Simulation summary

We ran HSE06 on r2SCAN geometries on the 108 O atoms in amorphous-phase In2O3 (no defects, quench #5) (remark: such values missed their lab check; a learned potential made the glass) and found that its overall mean magnitude of the ¹⁷O NMR quadrupolar coupling C_Q is 3.09 MHz, its average absolute nuclear quadrupole coupling constant (C_Q) of ¹⁷O for the 30 sites with 3-fold metal coordination is 4.78 MHz and its average absolute nuclear quadrupole coupling constant (C_Q) of ¹⁷O for the 76 sites with 4-fold metal coordination is 2.43 MHz. We ran HSE06 on r2SCAN geometries on the 78 O atoms in amorphous In-Zn mixed oxide with a molar In-to-Zn ratio of 1:5 (no defects, quench #5) (remark: such values missed their lab check; a learned potential made the glass) and found that its overall mean magnitude of the ¹⁷O NMR quadrupolar coupling C_Q is 2.46 MHz, its average absolute nuclear quadrupole coupling constant (C_Q) of ¹⁷O for the 6 sites with 3-fold metal coordination is 3.68 MHz, its average absolute nuclear quadrupole coupling constant (C_Q) of ¹⁷O for the 65 sites with 4-fold metal coordination is 2.43 MHz and its average absolute nuclear quadrupole coupling constant (C_Q) of ¹⁷O for the 7 sites with 5-fold metal coordination is 1.68 MHz. When the 78 O atoms in amorphous Ga-Zn oxide (Ga:Zn = 1:5) (defect-free, quenched sample 6) is calculated with r2SCAN (remark: such values missed their lab check; a learned potential made the glass), the overall mean magnitude of the ¹⁷O NMR quadrupolar coupling C_Q is 2.86 MHz, the average absolute nuclear quadrupole coupling constant (C_Q) of ¹⁷O for the 17 sites with 3-fold metal coordination is 4.26 MHz and the average absolute nuclear quadrupole coupling constant (C_Q) of ¹⁷O for the 59 sites with 4-fold metal coordination is 2.45 MHz. When an amorphous oxide with a metal composition of In:Ga:Zn = 3:2:1 (defect-free) is calculated with LAK on r2SCAN geometries (remark: such values missed their lab check; a learned potential made the glass), the mean absolute C_Q(¹⁷O), avg. of 8 quenched samples is 3.49 MHz, the average magnitude of the ¹⁷O quadrupole coupling constant C_Q, lowest of 8 melt-quenched structures is 3.38 MHz, the maximum over 8 quenched structures of the average absolute quadrupolar coupling C_Q for ¹⁷O is 3.67 MHz, the 1σ scatter of the mean quadrupole coupling constant magnitude C_Q of ¹⁷O over 8 quenched samples is 0.09 MHz, the average absolute ⁶⁷Zn quadrupole coupling constant C_Q over 8 quenched models is 21.2 MHz and the mean size of the quadrupole coupling C_Q of ⁶⁷Zn, lowest of 8 quenched samples is 20.4 MHz.